First-principles data

r²SCAN+rVV10 run on C8H11Cl2CuN2 in P-1 finished: electron effective mass me* at 5° from c = 3.9 m_e, electron effective mass me* at 10° from a = 11 m_e, electron effective mass perpendicular to the ac plane = 41 m_e
r²SCAN+rVV10 run on RbAuPuTe3 in Cmcm finished: Fermi-level density of states = 0.27 per eV per atom
r2SCAN run on CaYMg14 in P4/mmm finished: 4d orbital population per Y atom (occupied states) = 3.2, occupied Y 4d band center relative to the Fermi level = -1.23 eV
r²SCAN+rVV10 run on Au2SnBi in Pmmn finished: interband ε2 at 3 eV = 11, interband ε2 at 5 eV = 4.8